{"compound": "(10-10) AuCuSn2 surface", "space_group": "P-3m1", "system": "14.7 Å film", "method": "PBEsol", "surface energy [J/m2]": 0.8}
{"compound": "Nb2Cr2CN", "space_group": "P4mm", "system": "(110) surface, 8.6 Å film", "method": "SevenNet-0 (machine-learned potential)", "surface energy [J/m2]": 2.0}
{"compound": "(11-20) hcp Y surface", "system": "10.8 Å film", "method": "LDA", "remark": "doubtful: it includes the strain energy of another functional's geometry", "surface energy [J/m2]": 1.2}
{"compound": "AgAl", "space_group": "R-3m", "system": "(11-20) surface, 10.2 Å film", "method": "optB88-vdW", "surface energy [J/m2]": 0.9}
{"compound": "(010) orthorhombic BaCl2 surface", "system": "9.4 Å film", "method": "LDA", "remark": "doubtful: it includes the strain energy of another functional's geometry", "surface energy [J/m2]": 0.4}
{"compound": "TiNbC2", "space_group": "P4/mmm", "system": "(110) surface, 6.6 Å film", "method": "r²SCAN", "surface energy [J/m2]": 1.6}
{"compound": "(100) CuLaSb2 surface", "space_group": "P4/nmm", "system": "4.4 Å film", "method": "PET-OMAD-S (machine-learned potential)", "surface energy [J/m2]": 0.7}
{"compound": "(110) γ-ClCu surface", "system": "9.4 Å film", "method": "r2SCAN+D3(BJ)", "remark": "doubtful: it includes the strain energy of another functional's geometry", "surface energy [J/m2]": 0.2}
{"compound": "(001) rock-salt FLi surface", "system": "5.9 Å film", "experiment": "FLi (Fm-3m): surface energy = 0.34 J/m² (experimental)", "method": "SevenNet-0+D3(BJ) (machine-learned potential)", "surface energy [J/m2]": 0.6}
{"compound": "(010) AgAuPt2 surface", "space_group": "C2/m", "system": "8.4 Å film", "method": "EAM (force field)", "surface energy [J/m2]": 1.7}
{"compound": "(110) rock-salt NTi surface", "system": "10.5 Å film", "method": "MACE-MPA-0 (machine-learned potential)", "surface energy [J/m2]": 2.6}
{"compound": "(100) AlIn2P3 surface", "space_group": "I-4m2", "system": "6.1 Å film", "method": "SevenNet-0 (machine-learned potential)", "surface energy [J/m2]": 0.6}
{"compound": "(010) AgSeTl surface", "space_group": "Pnma", "system": "9.4 Å film", "method": "PET-OMAD-S (machine-learned potential)", "surface energy [J/m2]": 0.3}
{"compound": "(110) Ag surface", "space_group": "Fm-3m", "system": "5.7 Å film", "experiment": "Ag (Fm-3m): mean surface energy = 1.14 J/m²", "method": "SCC-DFTB (tight binding)", "surface energy [J/m2]": 1.2}
{"compound": "bridgmanite (MgO3Si)", "space_group": "Pnma", "system": "(001) surface, 4.8 Å film", "method": "LDA", "surface energy [J/m2]": 1.6}
{"compound": "(010) AsFe2S2Sb surface", "space_group": "Pc", "system": "5.8 Å film", "method": "MACE-MPA-0 (machine-learned potential)", "surface energy [J/m2]": 0.7}